Computed values

At the DFT-HSE06 level, an N vacancy near the interface of SiO2 on Si3N4 (model 2) (0.0 Å from interface 1 on the amorphous Si$_3$N$_4$ side) (remark: one site in one model; shallow levels aren't counted; the defect moves or rebonds away from this site; includes a wider rearrangement of the stack; its rebonding leaves an atom further out short of a bond) shows a q(E$_F$ = E$_{VBM}$), a-Si$_3$N$_4$ of 3 e and a charge state of lowest formation energy at the conduction band minimum of amorphous Si$_3$N$_4$ of -1 e.